A (110)-oriented surface of AlRu2Nb (Fm-3m) (4.4 Å slab) was studied in PBEsol, where its average DOS within approximately ±0.2 eV of the Fermi level equals 0.845 states/eV per atom.